DFT results

* subsurface interstitial C under the Si-terminated C54-TiSi2(111) surface, axes a < b < c, 1.5 C atoms/nm², most stable site 2.15 to 4.3 Å deep: rev-vdW-DF2 (remark: this method missed its lab check on pure metals; the clean surface is partly reconstructed; reference state: a host atom moved far off its site) energy relative to C on the surface 1.40 eV